Simulation summary

crystal & symmetry & case & functional & remark & result \\
\hline
monoclinic ZrO2 & P21/c & Ca on Zr's site next to N on O's site & hybrid DFT (HSE06) & - & trap level E$_t$ − E$_v$ (2+/3+) 1.24 eV; trap depth E$_c$ − E$_t$ (2+/3+) 4.04 eV; trap level E$_t$ − E$_v$ (1+/2+) 1.87 eV; trap depth E$_c$ − E$_t$ (1+/2+) 3.41 eV \\
CoNiAg$_2$F$_7$ & Imma & - & r²SCAN+U & - & μ_Ni -1.72 Bohr magnetons; μ_Co 3.09 Bohr magnetons \\
Bi$_3$PtBa$_2$ & Fmmm & - & r²SCAN+rVV10 & - & V$_{zz}$(Pt) -23.0 ×10²¹ V/m²; η$_Q$(Pt) 0.16 \\
AuCuCa & C2/m & 197Au Mössbauer spectrum & DFT (r2SCAN) & - & Au quadrupole splitting 1.46 mm/s; V$_{zz}$(Au) 13.6 ×10²¹ V/m²; η$_Q$(Au) 0.25 \\
ScGeSbO$_6$ & P4$_2$nm & oxygen vacancy defect, Wyckoff 4c, x = 0.21, y = 0.21, z = 0.83 & DD-RSH-CAM & further charges may be stable & trap level E$_t$ − E$_v$ (0/2+) 3.06 eV; trap depth E$_c$ − E$_t$ (0/2+) 2.04 eV \\
SrTeSe$_2$ & P1 & - & r²SCAN+rVV10 & - & calculated electronic band gap E$_g$ with SOC included 0.45 eV \\
CoCrY$_2$Si$_2$C & Cm & - & DFT (r2SCAN) & - & spin-wave bandwidth 204 meV; quadratic spin-wave dispersion coefficient 966 meV Å²; exchange stiffness constant A$_{ex}$ 3.8 pJ/m \\
tetragonal CdSnAs$_2$ (100) on chalcopyrite MgGeAs$_2$ (001) & - & - & r²SCAN+rVV10 with HSE06 band edges & not checked against measurements & VBM of CdSnAs$_2$ relative to MgGeAs$_2$ 0.29 eV \\
AuTe2F & Cm & - & r²SCAN+rVV10 & - & V$_{zz}$(Au) 31.1 ×10²¹ V/m²; η$_Q$(Au) 0.24; abs(C$_Q$) for Au 411 MHz; Au NQR frequency ν$_{NQR}$ (highest line) 207 MHz \\
Zr$_2$FeS$_4$ & Cm & - & DFT (r2SCAN) & - & Fe root mean square displacement (1D RMSD) at 0 K 0.043 Å; Zr root mean square displacement (1D RMSD) at 0 K 0.038 Å; S root mean square displacement (1D RMSD) at 0 K 0.048 Å \\
BaRuV2O8 & C2/m & - & r²SCAN shifted to the HSE06 gap & - & refractive index at 589 nm in a direction 22° from the b axis 1.83; n (λ = 589 nm, E at 32° to c) 2.23; refractive index at 589 nm for light polarized at 41° to a 2.33 \\
Sn$_2$InBi$_3$Se$_8$ & C2/m & holes & HSE06+SOC & - & maximum PF/τ at room temperature 9.1 ×10¹⁰ W/(m K² s); maximum PF/τ at 600 K 16 ×10¹⁰ W/(m K² s) \\
Ga$_2$Cu$_2$Sr & P4/nmm & - & DFT (r2SCAN) & - & second-order elastic constant C$_{12}$ 20.7 GPa; second-order elastic constant C$_{44}$ 19.0 GPa \\
IrNi$_6$Fe$_5$ & Immm & - & r²SCAN+SOC & - & Ir orbital moment for magnetization along the c axis 0.108 Bohr magnetons; orbital magnetic moment of iridium with spins along the b axis 0.101 Bohr magnetons \\
Y$_{0.625}$Gd$_{0.375}$NbO$_4$ & C2/c & random alloy & DFT (r2SCAN) & - & enthalpy of mixing 0.6 meV/atom; net spin magnetic moment per atom 0.00 Bohr magnetons per atom \\
Ni$_3$CoTi$_8$ & P4/mmm & - & r²SCAN+SOC & - & Co orbital moment for magnetization along the c axis 0.040 Bohr magnetons \\
BiCa$_4$SbS & I4mm & - & HSE06+SOC & - & intrinsic Seebeck coefficient at 600 K 15 uV/K; intrinsic Seebeck coefficient at 900 K 3 uV/K \\
Ga$_7$Fe$_5$Zr & Imm2 & - & r²SCAN+SOC & - & Zr orbital moment for magnetization along the c axis -0.013 Bohr magnetons; orbital moment μ$_L$ of Zr for spins parallel to the a axis -0.016 Bohr magnetons \\
TcCu$_2$I$_6$ & R-3 & - & r²SCAN+SOC & - & magnetocrystalline anisotropy K -1.22 MJ/m³; E$_{MAE}$ -2.2 meV per magnetic atom \\
Rh2AuIn & P4/mmm & 197Au Mössbauer spectrum & DFT (r2SCAN) & - & Au quadrupole splitting 0.31 mm/s; V$_{zz}$(Au) 2.92 ×10²¹ V/m²; η$_Q$(Au) 0.00 \\
RhMn$_5$ & Cmmm & - & r²SCAN+SOC & - & orbital magnetic moment of rhodium with spins along the b axis 0.000 Bohr magnetons \\
orthorhombic MnP & - & - & r²SCAN+SOC & - & orbital magnetic moment of manganese with spins along the b axis 0.018 Bohr magnetons; orbital moment per Mn atom for M ∥ [−0.41 0 1] 0.018 Bohr magnetons \\
Zn$_4$CdS$_5$ & P3m1 & - & r²SCAN+SOC & - & Seebeck coefficient along a at zero doping and T = 900 K -662 uV/K; Seebeck tensor component S$_{cc}$ at 900 K without doping -1093 uV/K \\
CsKMnBr4 & P21/m & - & r²SCAN+SOC & - & orbital magnetic moment of manganese with spins along the b axis 0.015 Bohr magnetons; orbital moment per Mn atom for M ∥ [1 0 0.54] 0.014 Bohr magnetons \\
Au$_4$Cr & I4/m & - & DFT (r2SCAN) & - & V$_{zz}$(Au) -2.84 ×10²¹ V/m²; η$_Q$(Au) 0.75 \\
monoclinic Ni$_3$Sn$_4$ (100) on top of rhombohedral Ga$_2$O$_3$ (01-12) & - & - & r²SCAN+rVV10 & - & potential step due to the interface dipole -0.18 eV \\
tetragonal BaTiO$_3$ (110) on top of rhombohedral SrCN$_2$ (01-12) & - & - & r²SCAN+rVV10 & - & potential step due to the interface dipole 1.31 eV \\
OsSc$_6$O$_{12}$ & R-3 & - & DFT (r2SCAN) & - & V$_{zz}$(Os) 16.8 ×10²¹ V/m²; η$_Q$(Os) 0.93 \\
AuBr & P4$_2$/ncm & electrons & r²SCAN+SOC & - & maximum PF/τ at 900 K 69 ×10¹⁰ W/(m K² s) \\
TaBa$_3$NaO$_6$ & R-3c & sodium on the tantalum site, optimal growth conditions for forming the defect & r²SCAN with HSE06 band edges & - & energy of defect formation with the Fermi level at the gap centre 0.13 eV \\
Li4GeO4 & Cmcm & holes & HSE06+SOC & - & thermopower at 600 K for a doping level of 1e+18 cm⁻³ 814 uV/K; thermopower at 600 K for a doping level of 1e+19 cm⁻³ 616 uV/K; thermopower at 600 K for a doping level of 1e+20 cm⁻³ 420 uV/K; thermopower at 600 K for a doping level of 1e+21 cm⁻³ 238 uV/K \\
InHfAu$_2$ & P4/mmm & - & DFT (r2SCAN) & - & abs(C$_Q$) for Hf 797 MHz; Hf NQR frequency ν$_{NQR}$ (highest line) 171 MHz \\